rev-vdW-DF2 predicts that nickel bromide (NiBr2) [P-3m1] (C2/m symmetry prior to optimization) has a formation energy per atom of -0.6 eV/atom. Experiment gives NiBr2 (P-3m1) a formation enthalpy of -212 kJ/mol (CdI2 type).

DFT-PBE predicts that a sheet of aluminum nitride (AlN) has an electron affinity (EA) of 2.4 eV.

rigid-ion Morse (force field) gives tetragonal zirconia (+1.5% isotropic strain within the (001) plane) (remark: doubtful) a strain energy Es of 11.20 meV per atom and an average of the two in-plane principal stresses (tension taken as positive) of 10.57 GPa.

DFT-PBEsol gives cubic perovskite potassium niobate (-1% isotropic strain within the (001) plane) a lowest q = 0 optical phonon frequency ν_opt (minus sign if imaginary) of -218.4 cm⁻¹.